Simulation summary

- Si-Si bond-breaking attack of OH⁻(aq) on the Si(SiH<sub>3</sub>)(OH)<sub>2</sub>-SiH<sub>3</sub> cluster model of silicon, no added explicit water, 1 mol L⁻¹ etchant, associative reaction path: LC-ωPBE-D3(BJ)/SMD//B3LYP-D4 (remark: this method missed its lab check; with so few waters the barrier may be far off) Gibbs energy barrier at 25 °C (largest rise from the reactants or any minimum reached first) 56.0 kJ/mol, log10 of the Eyring rate per bond in s⁻¹ (25 °C, 1 mol/L of etchant) 3.0
- Si-N cleavage reaction in the SiN_x wet etch by aqueous H<sub>3</sub>PO<sub>4</sub> (model cluster Si(NH<sub>2</sub>)<sub>2</sub>(OH)-NHSiH<sub>3</sub>), with 1 additional explicit H₂O, etchant 1 mol/L, alternative associative mechanism, not the lowest-barrier path found: ωB97M-V/C-PCM//B3LYP-D4 (remark: this method missed its lab check; the vibrations don't confirm a saddle; ωB97M-V's Si-N barriers are far below those from measured etch rates) Gibbs energy barrier at 25 °C (largest rise from the reactants or any minimum reached first) 36.9 kJ/mol
- cleavage of the Si–O bond by H<sub>3</sub>PO<sub>4</sub> in water for the Si(OSiH<sub>3</sub>)(OH)<sub>2</sub>-OSiH<sub>3</sub> cluster model of SiO<sub>2</sub>, no added explicit water, 1 mol L⁻¹ etchant, alternative associative mechanism to the lowest-lying path found: r2SCAN-D4/SMD//B3LYP-D4 (remark: this method missed its lab check) Gibbs energy barrier at 25 °C (largest rise from the reactants or any minimum reached first) 75.7 kJ/mol
- reaction SiF<sub>3</sub>-SiH<sub>2</sub>F + HF (Si-Si cleavage, aqueous, Si cluster model), associative pathway, 3 additional explicit waters, etchant concentration 1 mol/L: ωB97M-V/C-PCM//B3LYP-D4 (remark: this method missed its lab check) Gibbs energy barrier at 25 °C (largest rise from the reactants or any minimum reached first, even off the path) 111.6 kJ/mol, log10 of the Eyring rate per bond in s⁻¹ (25 °C, 1 mol/L of etchant) -6.8
- oxidation of the Si-Si linkage in Si(SiH<sub>3</sub>)F<sub>2</sub>-SiH<sub>3</sub> (a molecular model of silicon) in aqueous media with H<sub>2</sub>O<sub>2</sub> as the oxidant, multistep oxidation in 1 M etchant with 2 extra explicit solvent waters: PBE0-D3(BJ)/SMD//B3LYP-D4 (remark: this method missed its lab check) Gibbs energy barrier at 25 °C (largest rise from the reactants or any minimum reached first) 61.3 kJ/mol, log10 of the Eyring rate per bond in s⁻¹ (25 °C, 1 mol/L of etchant) 2.0
- H3PO4-promoted Si–N hydrolysis of the silicon nitride model cluster SiF3-NHSi(OH)3 in water, explicit solvation by 3 further H2O, 1 mol dm⁻³ etchant, associative mechanism as an alternative to the lowest route found: ωB97M-V/C-PCM//B3LYP-D4 (remark: this method missed its lab check; ωB97M-V's Si-N barriers are far below those from measured etch rates) Gibbs energy barrier at 25 °C (largest rise from the reactants or any minimum reached first) 60.9 kJ/mol
- reaction SiH(OSiH<sub>3</sub>)<sub>2</sub>-SiH<sub>3</sub> + OH⁻ (Si-Si cleavage, aqueous, Si native oxide cluster model), associative pathway, 3 additional explicit waters, etchant concentration 1 mol/L: r2SCAN-D4/SMD//B3LYP-D4 (remark: this method missed its lab check) Gibbs energy barrier at 25 °C (largest rise from the reactants or any minimum reached first) 31.1 kJ/mol, log10 of the Eyring rate per bond in s⁻¹ (25 °C, 1 mol/L of etchant) 7.3
- cleavage of Si-C in SiF<sub>3</sub>-C<sub>2</sub>H<sub>5</sub>(aq) under acid hydrolysis by H<sub>3</sub>O⁺, cluster model of an as-deposited or plasma-exposed low-k dielectric film, associative pathway, 3 additional explicit waters, etchant concentration 1 mol/L: DLPNO-CCSD(T)/CBS//B3LYP-D4 plus ωB97M-V/SMD solvation (remark: this method missed its lab check; probably too high, as the hydronium must stay beside the bond) Gibbs energy barrier at 25 °C (largest rise from the reactants or any minimum reached first) 195.4 kJ/mol, log10 of the Eyring rate per bond in s⁻¹ (25 °C, 1 mol/L of etchant) -21.4
- the aqueous cleavage of the Ge-Ge bond of GeH-Ge at a corner of a ten-atom cage cut from germanium and capped with H, as on a (111) face (a cluster model of germanium) by F⁻, 3 further explicit waters, etchant at 1 mol/L, direct path with no adduct: PBE0-D3(BJ)/SMD//B3LYP-D4 (remark: this method missed its lab check; ωB97M-V's barriers for Ge and SiGe are far above those from measured etch rates) Gibbs energy barrier at 25 °C (largest rise from the reactants or any minimum reached first) 167.9 kJ/mol, log10 of the Eyring rate per bond in s⁻¹ (25 °C, 1 mol/L of etchant) -16.6
- Si–Si bond rupture on H₂O attack in aqueous medium (silicon represented by the cluster SiH(SiH<sub>3</sub>)<sub>2</sub>–SiH<sub>3</sub>), direct path (no adduct), 1 extra explicit water, pure water: ωB97M-V/SMD//B3LYP-D4 (remark: this method missed its lab check; a structure keeps a stray imaginary mode) Gibbs energy barrier at 25 °C (largest rise from the reactants or any minimum reached first) 163.0 kJ/mol, log10 of the Eyring rate per bond in s⁻¹ (25 °C, in pure water) -15.8
- oxidation of the Ge–Si bond in the SiGe cluster model GeH(GeH<sub>3</sub>)(SiH<sub>3</sub>)-SiH<sub>3</sub> by H<sub>2</sub>O<sub>2</sub> in aqueous solution, 3 further explicit waters, etchant at 1 mol/L, a second alternative to the lowest path found, one-step oxidation: PBE0-D3(BJ)/SMD//B3LYP-D4 (remark: this method missed its lab check; ωB97M-V's barriers for Ge and SiGe are far above those from measured etch rates) Gibbs energy barrier at 25 °C (largest rise from the reactants or any minimum reached first) 119.6 kJ/mol
- cleavage of the Al–N bond by HCl in water for the Al(OH)<sub>2</sub>(H<sub>2</sub>O)-NHAl(OH)<sub>2</sub>(H<sub>2</sub>O) cluster model of AlN, +3 explicit H2O, 1 M etchant in already associated form, alternative to the lowest route found, entering ligand binds the metal first: PBE0-D3(BJ)/SMD//B3LYP-D4 (remark: this method missed its lab check; the metal has fewer neighbors than in many solids, so may react far more easily than its film; the metal may hold too few waters; ωB97M-V's barriers on metals are below measured ones; forms with a further bridge, which can be much lower, were left out) Gibbs energy barrier at 25 °C (largest rise from the reactants or any minimum reached first) 54.6 kJ/mol
- Si(OSiH<sub>3</sub>)(OH)F-OSiH<sub>3</sub> + HF<sub>2</sub>⁻ + NH<sub>4</sub>⁺ reaction (aqueous, Si-O cleavage, SiO<sub>2</sub> cluster model), associative alternative to the most favorable pathway found, 1 M etchant as a preformed complex, 3 added explicit waters: ωB97M-V/C-PCM//B3LYP-D4 (remark: this method missed its lab check) Gibbs energy barrier at 25 °C (largest rise from the reactants or any minimum reached first) 49.7 kJ/mol
- Si–N bond-breaking reaction of Si(NHSiH<sub>3</sub>)F<sub>2</sub>-NHSiH<sub>3</sub> (a cluster representing silicon nitride) with F⁻ and NH<sub>4</sub>⁺ in water, +3 explicit H2O, [etchant] = 1 mol/L, preassociated, alternative path 2 (not the lowest), associative: LC-ωPBE-D3(BJ)/SMD//B3LYP-D4 (remark: this method missed its lab check; ωB97M-V's Si-N barriers are far below those from measured etch rates) Gibbs energy barrier at 25 °C (largest rise from the reactants or any minimum reached first) 54.0 kJ/mol
- the aqueous cleavage of the Ge-O bond of Ge(OH)3-OSiH3 (a cluster model of SiGe's oxide) by H3PO4, 2 further explicit waters, etchant at 1 mol/L, an alternative to the lowest path found, associative path: PBE0-D3(BJ)/SMD//B3LYP-D4 (remark: this method missed its lab check) Gibbs energy barrier at 25 °C (largest rise from the reactants or any minimum reached first) 43.3 kJ/mol
- aqueous cleavage of the Si-O bond of Si-OH at a bridgehead of the cage Si(OSiH2O)3SiH (a cluster model of SiO2) by water (helped by H3PO4), associative pathway, 3 additional explicit waters, etchant concentration 1 mol/L: r2SCAN-D4/SMD//B3LYP-D4 (remark: this method missed its lab check) Gibbs energy barrier at 25 °C (largest rise from the reactants or any minimum reached first) 65.2 kJ/mol, log10 of the Eyring rate per bond in s⁻¹ (25 °C, 1 mol/L of etchant) 1.4
- water-induced Al–P bond scission in aqueous AlCl2(H2O)-PH2 (a molecular model of AlP), hydrolyzed in pure water, 3 more waters included explicitly: ωB97M-V/SMD//B3LYP-D4 (remark: this method missed its lab check; the metal has fewer neighbors than in many solids, so may react far more easily than its film; the metal may hold too few waters; ωB97M-V's barriers on metals are below measured ones) Gibbs energy barrier at 25 °C (largest rise from the reactants or any minimum reached first) 37.9 kJ/mol, log10 of the Eyring rate per bond in s⁻¹ (25 °C, in pure water) 6.2
- BF<sub>2</sub>-OSi(OH)<sub>3</sub> + H<sub>2</sub>PO<sub>4</sub>⁻ reaction in water (B–O cleavage, borosilicate glass cluster model), associative pathway, 3 additional explicit waters, etchant concentration 1 mol/L: ωB97M-V/C-PCM//B3LYP-D4 (remark: this method missed its lab check; rough, as its top isn't a saddle) Gibbs energy barrier at 25 °C (largest rise from the reactants or any minimum reached first) 75.6 kJ/mol, log10 of the Eyring rate per bond in s⁻¹ (25 °C, 1 mol/L of etchant) -0.5
- the aqueous cleavage of the Si-Ge bond of Si(OH)F2-GeH3 (a cluster model of SiGe) by F⁻, 3 further explicit waters, etchant at 1 mol/L, an alternative to the lowest path found, associative path: LC-ωPBE-D3(BJ)/SMD//B3LYP-D4 (remark: this method missed its lab check; ωB97M-V's barriers for Ge and SiGe are far above those from measured etch rates) Gibbs energy barrier at 25 °C (largest rise from the reactants or any minimum reached first) 76.6 kJ/mol
- cleavage of the Si–N bond by HF in water for the SiF<sub>3</sub>-NHBH<sub>2</sub> cluster model of SiBN, associative pathway, 3 additional explicit waters, etchant concentration 1 mol/L: PBE0-D3(BJ)/SMD//B3LYP-D4 (remark: this method missed its lab check; ωB97M-V's Si-N barriers are far below those from measured etch rates) Gibbs energy barrier at 25 °C (largest rise from the reactants or any minimum reached first) 42.7 kJ/mol, log10 of the Eyring rate per bond in s⁻¹ (25 °C, 1 mol/L of etchant) 5.3
- aqueous cleavage of the Si-O bond of SiF-O at a corner of the prism Si6O9, on the edge between its two triangles, whose other corners bear H (a cluster model of SiO2) by acid hydrolysis with H3O⁺, microsolvated by 3 extra waters, 1 mol/L etchant, associative route, not the most favorable path found: PBE0-D3(BJ)/SMD//B3LYP-D4 (remark: this method missed its lab check; probably too high, as the hydronium must stay beside the bond) Gibbs energy barrier at 25 °C (largest rise from the reactants or any minimum reached first) 107.9 kJ/mol
- aqueous cleavage of the Si-Si bond of SiH2(NH2)-SiH3 (a cluster model of silicon-rich nitride) by F⁻, associative pathway, 3 additional explicit waters, etchant concentration 1 mol/L: LC-ωPBE-D3(BJ)/SMD//B3LYP-D4 (remark: this method missed its lab check) Gibbs energy barrier at 25 °C (largest rise from the reactants or any minimum reached first) 74.3 kJ/mol, log10 of the Eyring rate per bond in s⁻¹ (25 °C, 1 mol/L of etchant) -0.2
- the aqueous cleavage of the Si-Si bond of SiH2(OH)-SiH3 (a cluster model of silicon) by NH2O⁻, 3 further explicit waters, etchant at 1 mol/L, an alternative to the lowest path found, associative path: LC-ωPBE-D3(BJ)/SMD//B3LYP-D4 (remark: this method missed its lab check) Gibbs energy barrier at 25 °C (largest rise from the reactants or any minimum reached first) 47.7 kJ/mol
- neutral aqueous hydrolysis of SiF<sub>3</sub>–OSiH<sub>3</sub> (a cluster mimicking SiO<sub>2</sub>) at the Si–O bond, alt. to lowest path found, associative mechanism, pure H₂O, 4 additional explicit H₂O: PBE0-D3(BJ)/SMD//B3LYP-D4 (remark: this method missed its lab check) Gibbs energy barrier at 25 °C (largest rise from the reactants or any minimum reached first) 35.6 kJ/mol
- Si–C bond cleavage in the SiC or SiCO cluster model Si(OH)F<sub>2</sub>-CH<sub>2</sub>SiH<sub>3</sub> by H<sub>3</sub>PO<sub>4</sub> in aqueous solution, associative pathway, 3 additional explicit waters, etchant concentration 1 mol/L: r2SCAN-D4/SMD//B3LYP-D4 (remark: this method missed its lab check) Gibbs energy barrier at 25 °C (largest rise from the reactants or any minimum reached first) 145.2 kJ/mol, log10 of the Eyring rate per bond in s⁻¹ (25 °C, 1 mol/L of etchant) -12.6
- In(OH)<sub>2</sub>(H<sub>2</sub>O)–AsH<sub>2</sub> + H<sub>3</sub>O⁺(aq) (In–As acid hydrolysis, InAs cluster model), hydrolysis in 1 M etchant with 4 extra explicit solvent waters: r2SCAN-D4/SMD//B3LYP-D4 (remark: this method missed its lab check; the metal has fewer neighbors than in many solids, so may react far more easily than its film; the metal may hold too few waters; ωB97M-V's barriers on metals are below measured ones) Gibbs energy barrier at 25 °C (largest rise from the reactants or any minimum reached first) 82.8 kJ/mol, log10 of the Eyring rate per bond in s⁻¹ (25 °C, 1 mol/L of etchant) -1.7
- the aqueous cleavage of the Si-Si bond of SiH2F-SiH3 (a cluster model of silicon) by water (helped by NH3), 3 further explicit waters, etchant at 1 mol/L, an alternative to the lowest path found, associative path: PBE0-D3(BJ)/SMD//B3LYP-D4 (remark: this method missed its lab check) Gibbs energy barrier at 25 °C (largest rise from the reactants or any minimum reached first) 47.7 kJ/mol
- cleavage of the Si–H bond in the silicon cluster model SiH(SiH<sub>3</sub>)<sub>2</sub>–H by HF in aqueous solution, associative pathway, 4 additional explicit waters, etchant concentration 1 mol/L: DLPNO-CCSD(T)/CBS//B3LYP-D4 plus ωB97M-V/SMD solvation (remark: this method missed its lab check) Gibbs energy barrier at 25 °C (largest rise from the reactants or any minimum reached first) 101.5 kJ/mol, log10 of the Eyring rate per bond in s⁻¹ (25 °C, 1 mol/L of etchant) -5.0
- OH⁻-induced splitting of the Si–N bond of the water-solvated silicon nitride cluster Si(OH)<sub>3</sub>-NHSiH<sub>3</sub>, no added explicit water, 1 mol L⁻¹ etchant, associative reaction path: PBE0-D3(BJ)/SMD//B3LYP-D4 (remark: this method missed its lab check; with so few waters the barrier may be far off; ωB97M-V's Si-N barriers are far below those from measured etch rates) Gibbs energy barrier at 25 °C (largest rise from the reactants or any minimum reached first) 71.5 kJ/mol, log10 of the Eyring rate per bond in s⁻¹ (25 °C, 1 mol/L of etchant) 0.3
- oxidation of the Si–Ge bond in the SiGe cluster model Si(GeH<sub>3</sub>)(SiH<sub>3</sub>)(OH)-GeH<sub>3</sub> by H<sub>2</sub>O<sub>2</sub> in aqueous solution, multistep oxidation in 1 M etchant with 3 extra explicit solvent waters: ωB97M-V/C-PCM//B3LYP-D4 (remark: this method missed its lab check; ωB97M-V's barriers for Ge and SiGe are far above those from measured etch rates) Gibbs energy barrier at 25 °C (largest rise from the reactants or any minimum reached first) 97.5 kJ/mol, log10 of the Eyring rate per bond in s⁻¹ (25 °C, 1 mol/L of etchant) -4.3
- aqueous cleavage of the Si-H bond of SiF3-H by F⁻ with NH4⁺, associative alternative to the most favorable pathway found, 1 M etchant as a preformed complex, 3 added explicit waters: ωB97M-V/C-PCM//B3LYP-D4 (remark: this method missed its lab check; rough, as a constrained structure stands in for a saddle) Gibbs energy barrier at 25 °C (largest rise from the reactants or any minimum reached first) 75.0 kJ/mol
- rupture of the silicon–carbon bond of the low-k organosilicate model compound Si(OH)<sub>3</sub>-CH<sub>3</sub> by the HF<sub>2</sub>⁻ anion in an aqueous medium, associative pathway, 4 additional explicit waters, etchant concentration 1 mol/L: ωB97M-V/C-PCM//B3LYP-D4 (remark: this method missed its lab check) Gibbs energy barrier at 25 °C (largest rise from the reactants or any minimum reached first) 152.8 kJ/mol, log10 of the Eyring rate per bond in s⁻¹ (25 °C, 1 mol/L of etchant) -14.0